DFT results

At the r²SCAN+D3 level, CuAuI₂ (I4̄2d, #122) shows a net magnetic moment of 0.00 μB per atom.
According to r²SCAN+rVV10, elpasolite K₂LiScF₆ (Fm3̄m, #225) has a net magnetic moment of 0.00 μB per atom.